Simulation summary

ωB97M-V/C-PCM//B3LYP-D4 run on Ti–O bond cleavage in Ti(OH)3-OTi(OH)3 (a cluster model of TiO2) by aqueous NH2OH attacking through its O atom, 3 extra explicit H2O, [etchant] = 1 M, direct route, no adduct (remark: this method missed its lab check; rough, as its top isn't a saddle; a lower path may exist; the metal has fewer neighbors than in many solids, so may react far more easily than its film; the metal may hold too few waters; ωB97M-V's barriers on metals are below measured ones; forms with a further bridge, which can be much lower, were left out) finished: Gibbs free energy barrier at 25 °C (largest rise from the reactants or any preceding minimum, including off-path minima) = 48.0 kJ/mol, log10(k_Eyring/s⁻¹) per bond at 25 °C with 1 mol/L etchant = 4.4
PBEsol run on GaN (wurtzite), Li content 4.17% and Zr content 8.33% of cation sites, σ = 0, single SQS configuration, Ga42Zr4Li2N48 (remark: not checked against measurements) finished: piezoelectric coupling coefficient kt^2 = 3.1 %
RPBE on rescaled rev-vdW-DF2 geometries run on substitutional Ge at a lattice site 3.9 Å below the stepped Ru(10-15) surface (remark: the same calculation in rev-vdW-DF2 missed its lab check on pure metals) finished: substitutional energy of Ge at the Ru site (μ_Ge and μ_Ru from the pure solids) = 0.21 eV
PW6B95-D3(BJ)//ωB97X-D3(BJ) run on bimolecular gas-phase addition step BH3 + MoOF4 → MoH(BH2O)F4 (remark: not checked against measurements) finished: TS enthalpy at 298 K relative to separated reactants (singlet pathway, step 1 of 2) = 3.7 kJ/mol
HSE06 run on wurtzite GaN with Sr on 25% of the cation sites and Ge on 25% of the cation sites, stress-free, one quasi-random Ga24Sr12Ge12N48 cell (remark: not checked against measurements) finished: κ⊥ (static, perpendicular to c, fixed strain) = 12.30, clamped static relative permittivity along the c axis = 13.40
scalar-relativistic r2SCAN run on chromium–germanium neutral-atom pair in isolation, most stable electronic state found finished: excitation energy from the lowest to the next electron configuration found at 1 Å = 0.09 eV, excitation energy from the lowest to the next electron configuration found at 1.1 Å = 0.61 eV, excitation energy from the lowest to the next electron configuration found at 1.2 Å = 0.55 eV, excitation energy from the lowest to the next electron configuration found at 1.3 Å = 0.99 eV, excitation energy from the lowest to the next electron configuration found at 1.8 Å = 0.93 eV, excitation energy from the lowest to the next electron configuration found at 2 Å = 0.33 eV
r2SCAN on r2SCAN+rVV10 geometries run on bare NiAl (110) substrate, F atom (bonded to Mo; F-Mo 1.87 Å) of intact adsorbed MoF6, adsorption density 1.08 nm⁻² (remark: partly dissociated, with a bond stretched by over 18%) finished: ground-state Bader charge of F = -0.56 e, Q_Bader of F (final state, incl. core-hole charge) = 0.02 e, Bader electron gain ΔN of the adsorbate in response to core ionization (overestimates the transferred charge) = 0.81
rev-vdW-DF2//r2SCAN+rVV10 run on SF6 on Si(111) terminated by one CH3 group per surface Si atom, 0.87 intact molecules per nm² (remark: not checked against measurements) finished: Ead (negative values indicate attraction to the surface) = -0.15 eV